Calculated properties

Within ωB97M-V//ωB97X-D3(BJ), the gas-phase dissociative electron attachment e⁻ + TiCp(OH) → TiCp⁻ + OH (remark: not checked against measurements; a ground state's spin is unsure) is found to have a thermochemical reaction threshold ΔE(0 K) of 4.98 eV.

Within CCSD(T)//ωB97X-D3(BJ), the electron-attachment-induced fragmentation of vapor-phase GeHFCl into GeHF⁻ and neutral Cl (remark: not checked against measurements) is found to have a thermochemical reaction threshold ΔE(0 K) of 1.59 eV.

Within B2GP-PLYP-D3(BJ)//ωB97X-D3(BJ), the gas-phase dissociative ionization e⁻ + Rh(dmae)2 → Rh(dmae)⁺ + dmae + 2 e⁻ (dmae: 2-dimethylaminoethoxo) (remark: not checked against measurements) is found to have a thermochemical reaction threshold ΔE(0 K) of 11.29 eV.

Within PBE0-D3(BJ)//ωB97X-D3(BJ), the gas-phase dissociative ionization e⁻ + tfac → CH3C(O)CHCO + CF3⁺ + 2 e⁻ (parent molecule: the neutral radical of the trifluoroacetylacetonato ligand) (remark: not checked against measurements) is found to have a thermochemical reaction threshold ΔE(0 K) of 10.24 eV.

Within B2GP-PLYP-D3(BJ)//ωB97X-D3(BJ), the gas-phase DI channel e⁻ + RhHCl → 2e⁻ + RhCl⁺ + H (remark: not checked against measurements) is found to have a thermochemical reaction threshold ΔE(0 K) of 11.50 eV.

Within CCSD(T)//ωB97X-D3(BJ), gas-phase NH2⁺ formation via e⁻ + AlCl2(NH2) → AlCl2 + NH2⁺ + 2e⁻ (remark: not checked against measurements) is found to have a thermochemical reaction threshold ΔE(0 K) of 15.73 eV.

the gas-phase dissociative ionization e⁻ + As(OEt) → As⁺ + OEt + 2 e⁻ was studied in ωB97M-V//ωB97X-D3(BJ) (remark: not checked against measurements; an atom's spin-orbit lowering may be too small; a structure keeps a stray imaginary mode), where its thermochemical reaction threshold ΔE(0 K) equals 12.29 eV.

the gas-phase ion-pair formation e⁻ + n-C3F7 → C3F6⁺ + F⁻ + e⁻ (parent molecule: heptafluoropropyl radical) was studied in r2SCAN-D4//ωB97X-D3(BJ) (remark: not checked against measurements), where its thermochemical reaction threshold ΔE(0 K) equals 9.51 eV.

Within ωB97M-V//ωB97X-D3(BJ), the gas-phase dissociative ionization e⁻ + In(SiH3)3 → In(SiH3)2 + SiH3⁺ + 2 e⁻ (remark: not checked against measurements) is found to have a thermochemical reaction threshold ΔE(0 K) of 10.62 eV.

the gas-phase reaction e + BCl2I → BClI + Cl⁺ + 2e was studied in CCSD(T)//ωB97X-D3(BJ) (remark: not checked against measurements), where its thermochemical reaction threshold ΔE(0 K) equals 17.85 eV.

Within r2SCAN-D4//ωB97X-D3(BJ), the gas-phase ion-pair formation e⁻ + WOCl4(AsH3) → WOCl4⁻ + AsH3⁺ + e⁻ (remark: not checked against measurements) is found to have a thermochemical reaction threshold ΔE(0 K) of 6.63 eV.

Within CCSD(T)//ωB97X-D3(BJ), the gas-phase ion-pair formation e⁻ + GaH2Cl → GaHCl⁺ + H⁻ + e⁻ (remark: not checked against measurements) is found to have a thermochemical reaction threshold ΔE(0 K) of 10.16 eV.

gas-phase CHF2⁺ formation via e⁻ + CF3CH2OCF2CHF2 → CF3CH2OCF2 + CHF2⁺ + 2e⁻ (parent molecule: 1,1,2,2-tetrafluoroethyl 2,2,2-trifluoroethyl ether) was studied in r2SCAN-D4//ωB97X-D3(BJ), where its thermochemical reaction threshold ΔE(0 K) equals 12.49 eV.

the gas-phase dissociative ionization e⁻ + ZrCl → Zr + Cl⁺ + 2 e⁻ was studied in CCSD(T)//ωB97X-D3(BJ) (remark: not checked against measurements; a ground state's spin is unsure; an atom's spin-orbit lowering may be too small), where its thermochemical reaction threshold ΔE(0 K) equals 17.38 eV.

Within r2SCAN-D4//ωB97X-D3(BJ), gas-phase NH2⁺ formation via e⁻ + ZrF(NH2) → ZrF + NH2⁺ + 2e⁻ (remark: not checked against measurements; a ground state's spin is unsure) is found to have a thermochemical reaction threshold ΔE(0 K) of 15.40 eV.

the gas-phase ion-pair formation e⁻ + SnCp(OH) → SnCp⁺ + OH⁻ + e⁻ was studied in ωB97M-V//ωB97X-D3(BJ) (remark: not checked against measurements), where its thermochemical reaction threshold ΔE(0 K) equals 7.42 eV.